Computed values

DFT (LDA) predicts that rhombohedral perovskite AlBiO3 has a computed VBM–CBM gap of 2.77 eV.

DFT (LDA) gives monoclinic GaLiCs2H4F2 (#12) (under uniaxial strain of -1% in the [001] direction) a total energy per atom referenced to zero strain of 0.349 meV per atom and a uniaxial normal stress (compression negative) of -0.774 GPa.

PET-OMAD-S (machine-learned potential) gives trigonal Ge3Pb5C5Sn3 (#156) (remark: doubtful: it includes the strain energy of another functional's geometry) a formation energy from the elements of 0.96 eV atom⁻¹.

DFT-PBE gives a sheet of MoW2S3Se3 (remark: doubtful) an electron affinity χ of 3.55 eV.